Calculated properties

Formula & Symmetry & System & Theory & Remark & Result \\
\hline
MnRb$_{3}$H$_{5}$ & I4/mcm & neutral Mn vacancy, 36 atoms per supercell, pure elements as reference & MACE-MPA-0+D3(BJ) (machine-learned potential) & not the ground state; doubtful: the cell, or its vacuum, may be too small for this result & formation enthalpy 0.0 eV \\
K2CuPbN6O12 & Fmmm & neutral Cu interstitial, 44-atom cell & DFT (r2SCAN) & doubtful: this method may have relaxed the cell to another structure than the given one & electronic density of states near the Fermi level (within about 0.4 eV) 0.080 states/eV per atom; spin polarization P close to the Fermi level -70.72 %; largest local spin magnetic moment μ$_{spin}$ 0.293 μB \\
Rh4Co & I4/m & (110) surface, 12.5 Å film & vdW-DF-C09 & - & WF 4.6 eV \\
monoclinic MgIn$_2$S$_2$Te$_2$ & C2, #5 & - & PBE0-1/3 & - & calculated energy band gap 3.2 eV \\
rhombohedral MgSc$_2$Se(11$\bar{2}$0) & R$\bar{3}$m, #166 & 7.2 Å film & hybrid DFT (HSE06) & - & electronic density of states near the Fermi level (within about 0.2 eV) 0.506 states/eV per atom \\
monoclinic La$_3$Ru$_2$Sn$_7$ & P2/m, #10 & neutral lanthanum self-interstitial, 24-atom cell & hybrid DFT (HSE06) & - & electronic density of states near the Fermi level (within about 0.4 eV) 0.432 states/eV per atom \\
monoclinic ZrSnSe$_4$ & P2$_1$/m, #11 & - & HSE06+D3 & - & lattice parameter a 9.119 Å; b 3.787 Å; c lattice constant 9.233 Å; ρ 5.481 g/cm^3; ⟨d$_{NN}$⟩ 2.665 Å; ∠(a, c) of the conventional cell 92.18 deg \\
monoclinic Ba$_2$N$_2$At(010) & C2/c, #15 & 8.8 Å film & rev-vdW-DF2 & - & calculated minimum direct energy gap 0.324 eV \\
monoclinic FrCdI$_3$(001) & C2/m, #12 & 12.2 Å film & MS1 & - & valence band maximum below the vacuum level 6.2 eV \\
Cu2Cr3AsS8 & R-3m & neutral As-on-Cr antisite, 28-atom cell, from the pure elements & DFT (r2SCAN) & - & formation enthalpy 2.6 eV \\
SnGeSSe & Pm & neutral Sn vacancy (site 3 of 4), 32-atom cell & rev-vdW-DF2 & - & mean radial displacement of the defect's first coordination shell (positive outward) 0.309 Å; greatest distance moved by any host atom 1.125 Å \\
tetragonal SrNiGa$_3$ & I4mm, #107 & - & hybrid DFT (HSE06) & - & electronic density of states near the Fermi level (within about 0.4 eV) 0.386 states/eV per atom \\
VMo4Si10 & I4/mmm & - & DFT (r2SCAN) & - & electronic density of states near the Fermi level (within about 0.4 eV) 0.197 states/eV per atom \\
LaTaO4 & Cmc21 & Nb substituting for Ta, 1 in 4 & hybrid DFT (HSE06) & - & lattice parameter a 3.937 Å; b 14.77 Å; c lattice constant 5.644 Å; average distance from the dopant site to its 6 nearest neighbors 1.983 Å; relative change in volume per atom -0.154 % \\
hexagonal Bi$_2$Si$_3$O$_9$ & P6$_3$/m, #176 & - & DFT-PBEsol & - & calculated largest gap near E$_F$ 3.505 eV; calculated HOMO-LUMO gap 3.505 eV \\
cubic MoCo$_2$Al & Fm$\bar{3}$m, #225 & - & PBEsol+SOC & - & electronic density of states near the Fermi level (within about 0.2 eV) 1.207 states/eV per atom; largest local spin magnetic moment μ$_{spin}$ 1.101 μB; maximum on-site orbital magnetic moment (absolute value) 0.042 μB \\